DFT results

Within SCAN, KRbSn2S3 (R-3m) (remark: doubtful) is found to have a hole mass (harmonic mean over directions) of 0.329 m_e.
Within PBEsol, trigonal LaCoZn (#157) is found to have a lattice constant a of 6.991 Å and a lattice constant c of 3.900 Å.
Within PET-OMAD-S (machine-learned potential), a neutral Nb-on-Sn antisite in TiNbSn4 (I4/mcm) (24-atom cell, from the pure elements) is found to have a formation energy of 1.31 eV.
The (11-20) surface of YSeF (P63/mmc) (5.9 Å film) was studied in r2SCAN+SOC, where its ionization energy equals 5.89 eV.
Mn replacing Si in monoclinic Pt3Si (1/8 substitution) was studied in PBEsol, where its density of states within about 0.4 eV of the Fermi level equals 0.444 states/eV per atom, its spin polarisation near the Fermi level equals 6.74 %, its net spin moment of the cell equals 4.792 μB and its largest spin moment on one atom equals 3.846 μB.
Within rVV10, monoclinic TaPdTe2 (#14) is found to have a volume of 25.3 Å³ per atom.
Within r2SCAN+D3(BJ), a 2D form of monoclinic NbMoS3Se (#8) (layer number N = 1) is found to have an electron affinity of 5.84 eV.
Within vdW-DF-cx, tetragonal RuSn2 (#140) (remark: doubtful: it includes the strain energy of another functional's geometry) is found to have a formation energy of -0.21 eV per atom.
Within r²SCAN, a trigonal Zr4CSb2As(11-20) slab (#164) (9.0 Å thick film) is found to have a density of states within about 0.2 eV of the Fermi level of 0.447 states/eV per atom.
Within r²SCAN, a monoclinic Sc2NO(001) slab (#15) (11.1 Å thick film) is found to have a mean distance to the nearest neighbour of 2.176 Å, a distance between the film's outermost nuclei of 8.970 Å and a shortest distance between two atoms of 2.124 Å.
A thin (110)-oriented layer of MgLaNiAl (thickness ≈ 8 Å, indices referred to the ordered cell) was studied in N12-SX, where its work function equals 3.91 eV.
Within HSE06, a tetragonal Ca2Pd3(100) slab (#127) (3.5 Å thick film) is found to have a calculated band gap of 0.00 eV.
Within r²SCAN, tetragonal Ta2Pd3 (#139) is found to have a density of states within about 0.4 eV of the Fermi level of 0.654 states/eV per atom.
monoclinic Mg2AgInS4 (#8) was studied in rVV10 (remark: doubtful: it includes the strain energy of another functional's geometry), where its formation energy equals -1.03 eV per atom.
monoclinic KAuS3 (#15) was studied in r2SCAN+D3(BJ)-ATM, where its volume equals 26.0 Å³ per atom.
Within r2SCAN+SOC, hexagonal TaW4N5 (#187) is found to have a density of states within about 0.4 eV of the Fermi level of 0.450 states/eV per atom.